formula & system & theory & remark & charged-state formation energy (q = -1) [eV] \\
\hline
F_O defect in a-In-Ga-Zn-O with a cation ratio of In:Ga:Zn = 4:2:3 & mean over sites, E_F = E_CBM, vs. ½F2 and ½O2 & HSE06 & a learned potential made the glass; not checked against measurements; some of its traps are shallow in r2SCAN, and may ionise in a larger cell & 0.53 \\